DFT results

monoclinic Ge2Si5H2 (Cm, monoclinic), scheme: MBD-FI, parts: layers by HSE06+MBD-FI (on r²SCAN+D4's structures) => exfoliation energy E_exf from HSE06 with the MBD-FI dispersion correction 4.7 meV Å⁻²